First-principles data

(103)[010] symmetric tilt grain boundary in θ-CuAl2 | r²SCAN (remark: not checked against measurements; may include another fault beside the boundary) | γGB 0.413 J m-2 | area-normalized excess volume -0.02 Å
melt-quenched amorphous InGaZnO₄ (quench rate 270 K/ps), O atom (bonded to 2 In and 1 Zn at 1.99 to 2.09 Å), defect-free, quenched sample 7 | LAK on r²SCAN geometries (remark: such values missed their lab check; a learned potential made the glass) | ¹⁷O quadrupole coupling constant (C_Q) 5.54 MHz
gas-phase dissociative electron attachment e⁻ + MoCpCl(CO) → MoCpCl⁻ + CO | B2GP-PLYP-D3(BJ)//ωB97X-D3(BJ) (remark: not checked against measurements) | Eth (thermochemical, 0 K) 0.47 eV
SiH3(NMe2) adsorbed on fluorinated anatase TiO2(101), with 5.2 terminal F and 5.2 bridging F per nm², coverage 0.86 per nm², intact | rev-vdW-DF2//r²SCAN+rVV10 (remark: not checked against measurements; the gap nearly closes, so it's sensitive to the cell and method) | E_slab+ads − E_slab − E_ads,free -0.62 eV
Si(100)-(2×1), with one Cl on each dimer atom, etch step (*Ge)2SiCl2 → the surface without it + SiCl2(g) (SiCl2 leaving; once the site has reacted with 1 Cl2; Ge in place of two of the site's Si neighbours), 1.18 nm² cell | rev-vdW-DF2//r²SCAN+rVV10 (remark: r2SCAN+rVV10 missed its lab check on desorption; includes the strain of a crowded layer) | E_rxn to the isolated products 0.75 eV | ΔE_des of the gaseous product 0.29 eV
GeFI + I channel of gas-phase GeFI₂ dissociation | r²SCAN-D4//ωB97X-D3(BJ) (remark: not checked against measurements) | bond dissociation energy (BDE) at 0 K 1.06 eV
amorphous In-Ga-Zn oxide (In:Ga:Zn = 1:3:6), Ga atom (bonded to 4 O at 1.82 to 1.91 Å), defect-free, quenched sample 3 | HSE06 on r²SCAN geometries (remark: such values missed their lab check; a learned potential made the glass) | gallium-71 quadrupolar coupling C_Q 15.0 MHz
bare Cu(111) versus amorphous SiO2 with 4.1 OH per nm², initial uptake of HfCl4 after the inhibitor CF3COOH (100 Pa; a layer with a one-molecule gap in each cell wherever it stays), precursor at 10 Pa | transition-state theory on r²SCAN+rVV10 (no better than guessing on published processes) (remark: this method missed its lab check on sticking probabilities; first steps on ideal surfaces, not a film's selectivity; one patch of a glass that a learned potential made; the limits are for a further step that takes 1 s or no time; the slab has a lower form; this approach missed its lab check on selectivity; uptake on Cu(111) is rough) | minimum log10 ratio of the uptake rate on Cu(111) to that on SiO₂ at 250 °C -2.1 | upper estimate of log10 of the uptake rate on Cu(111) relative to SiO₂ at 250 °C -0.3
HfO2 in Pca21, C on O's site next to C on O's site, in its lowest form at each charge | HSE (remark: not checked against measurements) | lowest of the three principal elastic dipole components, charge +2, Fermi level pinned to the VBM (positive = lattice dilation) -0.6 eV | intermediate principal value of the elastic dipole tensor (positive = expansive) for charge state +2, Fermi level at the VBM 11.9 eV | P1 in the +2 charge state for EF = Ev (elastic dipole principal values ordered P1 ≥ P2 ≥ P3, positive for dilatation of the crystal) 25.5 eV
gas-phase DI process e⁻ + Si(CF₃)F₂ → 2e⁻ + SiF₂⁺ + CF₃ | r²SCAN-D4//ωB97X-D3(BJ) (remark: not checked against measurements) | Eth (thermochemical, 0 K) 12.01 eV
4H-carborundum, interstitial hydrogen complexed with a magnesium atom occupying a silicon lattice site, 4H polytype, charge 0, spin 1/2, on the quasi-cubic site of Si, about C1 symmetry, nucleus: Si with 4 C at 1.85 to 1.89 Å, 1.85 Å from the atom with the most spin, the lower in isotropic coupling's size of 2 such | PBEsol on HSE06 geometries (remark: the isotropic part lacks core polarization) | ²⁹Si a_iso 14.6 MHz | silicon-29 dipolar hyperfine coupling constant (A∥ − A_iso)/2 0.12 MHz
rhodium monosilicide in Pnma | r²SCAN (remark: not checked against measurements) | ħ²ω_p² (Drude, E ∥ a) 1.48 eV² | b-axis Drude plasma energy squared 12.4 eV² | (ħω_p,c)² 5.70 eV²
α-cristobalite SiO₂(101) at a coverage of 4.9 NH₂ nm⁻², band of the antisymmetric Si-C stretch of CH3 bonded to Si (mixed with the rock of CH3 bonded to Si; symmetric Si-N stretch of NH bonded to two Si; the higher in wavenumber of 2 such; one mode per cell) at the reacting site after the step N-H* + SiMe3(NMe2) → N-SiMe3* + HNMe2, 1.6 nm² cell | GGA-PBEsol (remark: one of several forms of this termination; the product may have lower forms) | mean bond length ⟨r⟩ of the stretching bonds 1.875 Å
gas-phase reaction Ir(EtCp)(chd) → Ir(EtCp) + chd, chd: 1,3-cyclohexadiene | PBE0-D3(BJ) (remark: not checked against measurements) | BDE_298 463.8 kJ mol⁻¹ | entropy of reaction at 298 K and 1 bar 228 J/(mol K)
the reaction CH2C(O)CHC(CH2)O* → CH2C(O)CHC(CH)O* + H* on Ru(0001) precovered with 3.9 CO per nm², 1.02 nm² cell | rev-vdW-DF2 (remark: not checked against measurements) | reaction energy E_rxn, non-interacting separate adsorbates 0.49 eV
bare (110) face of molybdenum, MoO2Cl2 adsorbed on a full inhibitor layer of trimethoxy(phenyl)silane (bound by SiPh(OMe)3 → SiC9H13O3* + ½ H2; 1.3 per nm²), less one molecule per cell,, 1.54 nm² cell | optB88-vdW//r²SCAN+rVV10 (remark: not checked against measurements) | molecular adsorption energy (negative if bound) -4.93 eV
AlH* + * → Al* + H* on Ir(111), with * a surface site | harmonic transition-state theory on rev-vdW-DF2 (remark: this method missed its lab check on barriers; an earlier saddle may be higher) | log10 of the forward rate constant in s⁻¹ at 200 °C 11.6 | log10 of the forward rate constant in s⁻¹ at 300 °C 11.9 | log10 of the forward rate constant in s⁻¹ at 400 °C 12.1 | log10 kb (s⁻¹ per site, unit coverages) at 300 °C 11.8
reaction HfCp(NH)* → HfCpN* + H* on Hf/N-terminated HfN(100) | harmonic transition-state theory on optB88-vdW//rev-vdW-DF2 (remark: the same calculation in rev-vdW-DF2 missed its lab check on barriers; the program warned about an electronic state; the barrier may be too low, as DFT didn't follow the whole path) | log10 of the forward rate constant in s⁻¹ at 200 °C 2.5 | log10 of the forward rate constant in s⁻¹ at 300 °C 4.3 | log10 of the forward rate constant in s⁻¹ at 400 °C 5.5 | log10 kb (s⁻¹ per site, unit coverages) at 300 °C 6.9
fluorinated wz-ZnO(0001) (5.6 μ-F/nm²) + 3.7 adsorbed HF/nm², reaction HF(g) → HF(surface, split or whole), 1.08 nm² cell | rev-vdW-DF2//r²SCAN+rVV10 (remark: not checked against measurements; a rebuilt layer, which a real surface needn't reach; the polar slab has an unscreened field) | mean ΔE_rxn from zero up to this coverage -1.30 eV | mean differential reaction energy over the coverage step from 1.9 per nm² to this coverage -1.20 eV
elementary step *OH → *H + *O on the Si-terminated (110) surface of Mo₅Si₃ | rev-vdW-DF2 (remark: not checked against measurements) | reaction energy E_rxn, non-interacting separate adsorbates -0.72 eV
isolated Rb⁰–In⁰ atom pair, lowest electronic state found, classical scattering by the repulsive part of the potential, by centre-of-mass energy | scalar-relativistic CCSD(T) (remark: not checked against measurements) | diffusion cross section at 100 eV 5.21 Å² | diffusion cross section at 300 eV 3.20 Å² | diffusion cross section at 1000 eV 1.79 Å² | diffusion cross section at 3000 eV 0.938 Å²
Al₃Ru₂ in I4/mmm, O bound to the Ru vacancy | r²SCAN+rVV10 on rescaled r²SCAN geometries (remark: not checked against measurements) | log₁₀ cv for 50% O trapping at 100 °C (cv in vacancies per host atom) -36.9 | log₁₀ cv for 50% O trapping at 400 °C (cv in vacancies per host atom) -20.5 | log₁₀ cv for 50% O trapping at 800 °C (cv in vacancies per host atom) -12.9
RuI₂(CO)₃⁻ + CO channel of dissociative attachment to RuI₂(CO)₄ in the gas phase | B2GP-PLYP-D3(BJ)//ωB97X-D3(BJ) (remark: not checked against measurements) | Eth (thermochemical, 0 K) -1.63 eV
bixbyite In2O3 in Ia-3, Fe on In's site, charge +1, spin 2, on the In site with 6 O at a mean 2.19 Å, about C2 symmetry, nucleus: O with 3 In at 2.14 to 2.22 Å and 1 Fe at 2.15 Å, 2.15 Å from the atom with the most spin, mean of 2 alike | PBEsol on HSE06 geometries | isotropic hyperfine parameter a for ¹⁷O -15.1 MHz | electron–nuclear dipolar coupling constant T for ¹⁷O (A∥ = A_iso + 2T) -4.87 MHz | ¹⁷O NQCC 2.03 MHz | N↑ − N↓ in the atom's Voronoi cell 0.153 electrons
AsH3 adsorbed on fluorinated monoclinic ZrO2(-111), with 18.0 F per nm², coverage 0.75 per nm², intact | RPBE-D3//r²SCAN+rVV10 (remark: not checked against measurements; the surface is metastable, as it has a lower form; a bond of the surface opens) | E_slab+ads − E_slab − E_ads,free -0.34 eV
ZrO₂ in the polar orthorhombic Pca2_1 structure with Mo replacing 6.25% of the cations and 3.12% of the cation sites left empty for charge compensation, stress-free, one quasi-random Zr29Mo2O64 cell, uniform polarization reversal with the polar and spacer layers swapping roles | HSE06 on r²SCAN+rVV10 geometries (remark: the band's highest image may be no saddle; another path to the same state is lower) | calculated band gap Eg (at the transition state) 3.4 eV
the gas-phase ion-pair formation e⁻ + WO2I2 → WO2I⁺ + I⁻ + e⁻ | CCSD(T)//ωB97X-D3(BJ) (remark: not checked against measurements; some of this molecule's thresholds have a large triples correction) | Eth (thermochemical, 0 K) 9.27 eV
the gas-phase dissociative ionization e⁻ + WCp(CO) → WCp + CO⁺ + 2 e⁻ | r²SCAN-D4//ωB97X-D3(BJ) (remark: not checked against measurements; a ground state's spin is unsure; a structure keeps a stray imaginary mode) | Eth (thermochemical, 0 K) 16.54 eV
adsorbate-free Cu (111) facet, surface Cu atom (bonded to 9 Cu, and to S of the adsorbate; 0.1 Å above the adsorbate-free surface's top heavy atom; one of 3 alike) beside intact adsorbed SH, coverage 1.14 per nm² | r²SCAN ΔSCF on r²SCAN+rVV10 geometries | copper 2p3/2 electron binding energy below the Fermi level after calibration against a single experimental peak 932.74 eV | EB(Cu 2p3/2) − EB(substrate Cu 2p3/2) -0.06 eV | Cu 2p3/2 XPS shift due to initial-state effects, measured from the substrate's own peak -0.03 eV | Cu 2p3/2 core-level shift from the substrate line (final-state part only) -0.03 eV
gas-phase dissociation ZnCpEt → ZnEt + Cp | r²SCAN-D4//ωB97X-D3(BJ) (remark: not checked against measurements) | bond dissociation energy (BDE) at 0 K 2.88 eV
surface-fluorinated monoclinic HfO₂(1̄11) (F coverage: 18.3 atoms/nm²), reaction Hf* + 4 F* + 4 Hacac(g) → Hf vacancy + Hf(acac)4(g) + 4 HF(g) at a top Hf atom (originally bonded to already come out onto the surface, 6.3 Å from its site, and has 6 F), in a rebuilt form of the surface, 1.31 nm² cell | ωB97M-V//r²SCAN+rVV10 (remark: r2SCAN+rVV10 missed its lab check on which materials etch; the surface has many rebuilt forms, and lower ones may exist; the surface is metastable, as it has a lower form) | net reaction energy per atom removed 2.50 eV
W on Nb's site in amorphous Ni60Nb40, mean over sites | PBEsol on r²SCAN geometries (remark: not checked against measurements; a learned potential made the glass; only 2 sites gave a value) | substitutional energy with respect to bulk tungsten and bulk niobium 0.59 eV